At the r²SCAN level, ZnSi3ON4 (Cc) shows a formation energy of -1.31 eV per atom. According to r²SCAN, AlC$_2$P (I$\bar{4}$2d, No. 122) has a volume of 10.5 Å³ per atom. At the HSE level, TlCuThTe$_3$ (Pnma, No. 62) shows a theoretical least direct gap of 1.31 eV, a theoretical band gap with spin-orbit coupling of 1.25 eV, a density of 8.06 g/cm³ and an energy above competing phases of 46 meV/atom. At the HSE level, Ba2HgSe3 (Pnma) shows a theoretical band gap of 1.83 eV.